First-principles data

According to ωB97M-V/SMD//B3LYP-D4, the intermediate in the aqueous cleavage of the Si-H bond of Si-H at a corner of a ten-atom cage cut from silicon and capped with H, as on a (111) face (a cluster model of silicon) by F⁻ with NH4⁺ (3 further explicit waters, etchant at 1 mol/L, its parts already together, associative path; at this point: adduct) has a Si-H Wiberg bond order (bond to the leaving group) of 0.89, an intrinsic atomic orbital charge on the central Si of 0.40 e, an intrinsic atomic orbital charge on the leaving H of -0.15 e and a Si-F Wiberg bond order (new bond) of 0.28. According to ωB97M-V/SMD//B3LYP-D4, the second transition state in the aqueous cleavage of the Si-H bond of SiH2(GeH3)-H (a cluster model of SiGe) by F⁻ with NH4⁺ (3 further explicit waters, etchant at 1 mol/L, its parts already together, associative path; at this point: Si-H breaks and H transfer) has a Si-H Wiberg bond order (bond to the leaving group) of 0.27, an intrinsic atomic orbital charge on the central Si of 0.81 e and an intrinsic atomic orbital charge on the leaving H of -0.23 e. At the ωB97M-V/SMD//B3LYP-D4 level, the fourth intermediate in the aqueous cleavage of the Si-H bond of SiF3-H by HF2⁻ with NH4⁺ (3 further explicit waters, etchant at 1 mol/L, its parts already together, associative path; at this point: adduct) shows a Si-H Wiberg bond order (bond to the leaving group) of 0.78, an intrinsic atomic orbital charge on the central Si of 1.75 e and an intrinsic atomic orbital charge on the leaving H of -0.32 e.